First-principles data

With MACE-MPA-0 (machine-learned potential), we obtain for HfTiO4 (space group I-4m2) (-2.4% biaxial strain in the (001) plane) an energy relative to the unstrained cell of 12.85 meV/atom and a mean in-plane stress, positive in tension of -6.587 GPa.

Calculations on orthorhombic MgO<sub>4</sub>Sn<sub>3</sub> (space group #38) (-0.8% biaxial strain in the (001) plane) with PBE+D3(BJ) yield a longest distance from O to its first shell of neighbours of 2.237 Å and a strain normal to the (001) plane of 0.576 %.

With HSE06@PBE, we obtain for CuAu-ordered AlGaN<sub>2</sub> (-1.5% uniaxial strain along [001]) a calculated band gap of 4.01 eV.

With DFT-r2SCAN, we obtain for tetragonal InLa<sub>2</sub>O<sub>6</sub>Sc (space group #123) a volume of 13.8 Å³ per atom.